Simulation summary

Ta₄VC₅ (No. 12), at 9 GPa by PBE => volume per atom 11 Å³ per atom